HSE06 predicts that a Re atom occupying a Ga lattice site (ReGa) in monoclinic Ga$_2$O$_3$ (charge +3, spin 1/2, on the Ga site with 6 O at a mean 2.00 Å, about Cs symmetry, nucleus: Ga with 6 O at 1.89 to 2.16 Å, 3.17 Å from the atom with the most spin, mean of 2 alike) (remark: the isotropic part lacks core polarization) has a principal value of A(⁶⁹Ga) closest to zero of 99.6 MHz, a ⁶⁹Ga A-tensor eigenvalue of intermediate magnitude of 100 MHz and a ⁶⁹Ga principal hyperfine coupling constant (largest in magnitude) of 113 MHz.
PBEsol predicts that the band of the symmetric Si-N stretch of NH bonded to two Si (mixed with the symmetric Si-O stretch of O bonded to C and Si; one mode per cell) at the reacting site after the step N-H* + SiPh(OMe)3 → N-SiPh(OMe)2* + MeOH on β-Si3N4(0001) with 6.0 NH2 and 6.0 NH per nm² (1.5 nm² cell) (remark: not checked against measurements; the product may have lower forms) has an I$_{IR}$ per cell (E ⊥ surface) of 0.0 km/mol.
HSE06 gives a Cd–Si defect pair (CdGa–SiGa) in hexagonal GaN (charge +1, spin 1/2, about C1 symmetry, nucleus: Si with 4 N at 1.74 to 1.80 Å, part of the defect, 3.92 Å from the atom with the most spin) a net spin within the atom's Voronoi cell of -0.001 electrons.
HSE06 ΔSCF predicts that an In atom (bonded to 5 O at 2.05 to 2.32 Å and 1 H at 2.13 Å; bonded to the added H; 3.3 Å into the amorphous In3GaZn2O8 from the interface) at an O vacancy with added 2 H (charge +2; 1.3 Å into the amorphous In3GaZn2O8 from the interface) in a stack of amorphous HfO2 on amorphous In3GaZn2O8 (remark: atoms' shifts narrowly missed their lab check; one small model of the interface) has a change in the same atom's In 3d binding energy on introducing the defect of 0.49 eV.
r²SCAN gives a Ga atom (with a share of the trapped electrons; neighbours O at 1.87, 1.93, 1.98 and 2.24 Å; nearest metal In at 2.58 Å; 1.64 Å from the defect) at an O vacancy (charge 0; the missing O was bonded to 1 In, 2 Ga and 1 Zn; nearest metals In at 1.6 Å, Ga at 1.6 Å, Ga at 2.7 Å, Zn at 3.1 Å and Ga at 3.2 Å) in amorphous indium gallium zinc oxide with an atomic ratio of In:Ga:Zn = 3:2:1 (remark: such values missed their lab check; a learned potential made the glass; the structure isn't a minimum in HSE06; the sign means little, as η is near 1) a ⁷¹Ga quadrupolar coupling constant C_Q of 13.3 MHz and an asymmetry parameter η of the electric field gradient tensor of 0.96.
r2SCAN+rVV10 gives an MFM capacitor at V = 0 (film: Pca21 HfO$_2$ (001), both electrodes: TaC (111) with Ta termination) (8 cation layers, rock-salt TaC strained to match the film, abrupt interfaces, single domain, polarization referenced to cubic fluorite) (remark: this method missed its lab check; includes any change in the interface's bonding) a change in electron Schottky barrier height on polarization reversal (P away from minus toward the electrode) of -0.83 eV and an effective screening length of the metal–ferroelectric interface of -0.059 angstrom.
DD-PBE0 on HSE06 geometries gives a Bi-for-Al substitution in α-aluminium oxide (charge +1, spin 1/2, about C3 symmetry, nucleus: Al with 6 O at 1.82 to 2.00 Å, 3.43 Å from the atom with the most spin, mean of 3 alike) (remark: the isotropic part lacks core polarization) an isotropic ²⁷Al HFCC of -4.30 MHz and an axial part b of the aluminum-27 hyperfine interaction (A∥ = A$_{iso}$ + 2b) of 0.47 MHz.
optB88-vdW//rev-vdW-DF2 predicts that the reaction Rh(acac)(cod)* + O* → Rh(cyclo[CCH2CH2CHCHCH2CH2CH])(acac)* + OH* on Rh(211) (acac: acetylacetonate, cod: 1,5-cyclooctadiene) (remark: this method puts whole depositions too far uphill; an adsorbate's ring lies on the surface, and has nearly left its metal) has a reaction energy for separately adsorbed reactants and products of -0.46 eV.
HSE06 gives Co on Ge's site in diamond-cubic Ge (Fd-3m) (at the measured lattice, charge 0, spin 1/2, about C3v symmetry, nucleus: Co with 4 Ge at 2.35 to 2.38 Å, part of the defect and with the most spin) (remark: not checked against measurements; may be spin-contaminated) a ⁵⁹Co NQCC of -30.7 MHz and a η$_Q$ of 0.00.
DD-r2SCAN predicts that a Ga–vacancy defect pair (GaAl–VN) in 2H-AlN (spin magnetic moments of 0 and 1 μB in charge states -1 and -2, respectively, metastable in charge state -1) (remark: a lower electronic state was found; such values missed their lab check) has a luminescence band width at 0 K for capture of a hole by the defect with charge -2 of 0.47 eV.
r2SCAN with half a core hole gives an O atom (of a hydroxyl; neighbours In at 2.23 Å (which has 6 O), In at 2.24 Å (6 O), Zn at 2.34 Å (6 O); H at 0.974 Å; 0.97 Å from the defect) at interstitial H (charge +1; as a hydroxyl; nearest metals In at 2.4 Å, Zn at 2.5 Å, Zn at 2.6 Å, In at 2.6 Å and In at 2.6 Å) in amorphous indium gallium zinc oxide with an atomic ratio of In:Ga:Zn = 3:1:1 (broadening of 1 eV, energy axis shifted so the ZnO peak matches experiment) (remark: such values missed their lab check; a learned potential made the glass) an onset energy of the oxygen K-edge NEXAFS spectrum at the 0.25 Mb level of 533.12 eV, an E$_{centroid}$ (O K-edge XAS, 528–548 eV) of 539.94 eV, a X-ray absorption peak energy E$_p$ (O K edge, 1st of 2 peaks) of 535.3 eV and an O K-edge NEXAFS peak energy (2nd peak out of 2) of 541.0 eV.
HSE06 ΔSCF on r2SCAN+rVV10 geometries gives a surface Ga atom (bonded to 3 As, and to C of the adsorbate; 0.3 Å below the adsorbate-free surface's top heavy atom) beside intact adsorbed hexafluorobutadiene on bare GaAs(110) (coverage 0.74 per nm²) (remark: its lab check passed, but had no case like this) a binding energy offset of the gallium 2p3/2 photoemission peak from the substrate's own peak of -0.12 eV.
HSE06 on r2SCAN geometries gives an O atom (bonded to 2 Ga and 1 Zn; to 2 Ga and 2 Zn without the defect; 1.22 Å from the defect) at an O vacancy with one H 2.1 Å away (charge +1; as H on metal; the missing O was bonded to 3 Ga; the metals nearest to the vacant site are Ga at 1.9 Å, Ga at 2.2 Å, Ga at 2.4 Å, Zn at 2.6 Å and Zn at 2.7 Å) in amorphous Ga-Zn-O with Ga:Zn = 1:2 (remark: such values missed their lab check; a learned potential made the glass) an oxygen-17 quadrupolar coupling C_Q of 5.10 MHz.
ωB97M-V/SMD//B3LYP-D4 with 12 explicit outer waters predicts that Br⁻ binding to [Bi(H$_2$O)$_8$]³⁺ in water to give [BiBr(H$_2$O)$_7$]²⁺ and H$_2$O (remark: this method missed its lab check; the method's mean absolute error on like measurements is 2.5 log units) has a log10 of the complex formation constant at 25 °C of -0.7 and a standard Gibbs energy of reaction (Δ$_r$G°) at 25 °C of 3.9 kJ/mol.
RPBE ΔSCF on r2SCAN+rVV10 geometries predicts that a surface Al atom (bonded to 8 Al, and to C of the adsorbate; 0.2 Å above the adsorbate-free surface's top heavy atom; one of 2 alike) beside the adsorbed product of the step Me* → CH2* + H* (earlier: Me is adsorbed alone) on bare Al(111) (coverage 0.91 per nm²) (remark: its lab check passed, but had no case like this; the product may have lower forms) has an Al 2p3/2 core-level binding energy relative to E$_F$ (calibrated against one experimental peak) of 72.68 eV and a binding energy offset of the aluminum 2p3/2 photoemission peak from the substrate's own peak of 0.04 eV.
RPBE//rev-vdW-DF2 gives the reaction TaCp2(NH)* → TaCp2N* + H* on N-terminated ε-TaN(10-11) (remark: this method puts whole depositions too far uphill; an adsorbate's ring lies on the surface, and has nearly left its metal) a reaction energy for separately adsorbed reactants and products of -0.80 eV.
r²SCAN predicts that an oxygen–silicon divacancy (VO–VSi) in α-quartz O$_2$Si (P3$_2$21) (ground-state configuration in each charge state) (remark: the supercell may bias an open shell's anisotropy; depends on the cell's size; not checked against measurements) has a strain derivative of the defect formation energy, dE_f/dε, for biaxial tension in the (001) plane, q = -1, E$_F$ at the VBM of -72 meV/%, a minimum ∂E$_{form}$/∂ε over orientations, uniaxial tension along [100] with lateral relaxation, charge state -1, Fermi level at E$_v$ of -80 meV/% and an upper limit over orientations of the formation energy vs. tensile strain slope, uniaxial stress along [100], charge -1, Fermi energy at the valence band edge of 42 meV/%.
ωB97M-V/SMD//B3LYP-D4 predicts that the third transition state in the aqueous cleavage of the Si-O bond of Si(NH2)3-OSiH3 (a cluster model of silicon oxynitride) by HF with HCl (3 further explicit waters, etchant at 1 mol/L, its parts already together, associative path; at this point: H transfer) has a Wiberg bond index (WBI) for the Si-O bond to the departing group of 0.58, a q$_{IAO}$(central Si) of 1.80 e and an IAO charge q(O) of the leaving atom of -1.03 e.
HSE06 gives Ag on Cd's site in zinc-blende CdTe (F-43m) (remark: spin-orbit coupling matters here, and is left out; may be too deep; less sure for a partly filled d or f shell) a (0/1-) acceptor level above the valence band of 0.22 eV and a (0/1-) acceptor level below the conduction band of 1.35 eV. In the lab, CdTe (F-43m) shows a defect level above the valence band of 108 meV (for Ag, substitutional acceptor, photoluminescence).
ωB97M-V/C-PCM//B3LYP-D4 predicts that acid hydrolysis of the Ge–O bond in the SiGe cluster model Ge(SiH$_3$)$_3$-OH by aqueous H$_3$O⁺ (3 additional explicit water molecules, 1 M etchant, associative mechanism) (remark: this method missed its lab check) has a G(reactant complex) − G(separated reactants) at 25 °C of 17.9 kJ/mol, a G(TS1) − G(separated reactants) for Ge–O bond formation with H transfer at 25 °C of 34.9 kJ/mol, a free energy of the second transition state (Ge–O bond breaking and hydrogen transfer) with respect to the isolated reactants at 25 °C of 32.2 kJ/mol and a Gibbs free energy change from the separated reactants to the product complex at 25 °C of 18.1 kJ/mol.
PBE0-D3(BJ)//ωB97X-D3(BJ) predicts that the gas-phase abstraction B(CH3)3 + CH3 → B(CH2)(CH3)2 + CH4 has a ΔH$_r$(T = 298 K) of -36.7 kJ/mol.
PBEsol gives monolayer MoTe$_2$ with an adsorbed Ta_6 cluster (most favorable adsorption geometry found, cluster unreacted with the surface) (remark: the same calculation in r2SCAN+rVV10 missed its lab check; rests on an intact structure that is metastable against reacting with the surface; the program warned about an electronic state) a binding energy per atom relative to isolated adatoms (positive = bound) of 3.46 eV, an energy required to detach a single atom from the cluster onto the bare surface as an isolated adatom of 4.72 eV and a splitting energy into 3-atom + 3-atom adsorbed clusters of 6.02 eV.
HSE06 at r2SCAN's lattice gives C on O's site next to Nb on Zr's site in monoclinic ZrO2 (P21/c) (charge +3, at a 3-fold site of O, C1 symmetry) a mean separation of the defect's carbon atom from 2 neighbouring oxygen atoms of 1.466 angstrom.
RPBE//rev-vdW-DF2 gives the reaction of adsorbed MoO$_2$Cl$_2$ with adsorbed Si to give adsorbed MoO$_2$Cl and adsorbed SiCl on Mo(321) pre-covered with 5.4 Si atoms per nm² (surface cell area 1.11 nm²) (remark: it may split as it lands; the barrier may be too low, as DFT didn't follow the whole path) an activation energy relative to the separately adsorbed reactants of 0.84 eV.